Calculated properties

## hydroxylated (1̄11) face of monoclinic-phase ZrO₂ bearing 4.5 bridging OH groups per square nanometer, surface Zr atom (bonded to 6 O, and to Cl of the adsorbate; 1.5 Å below the adsorbate-free surface's top heavy atom) beside reacted SOCl2 (split into OS (on O and Zr), HCl (with H from the slab, on Zr) and Cl (on Zr)), coverage 0.75 per nm²
r2SCAN+rVV10 results
remark: other products may be lower
smallest bonded Zr–O distance: 2.06 angstrom
maximum Zr–O bond length: 2.34 angstrom
interatomic distance of the Zr-Cl bond (substrate to adsorbate): 2.64 angstrom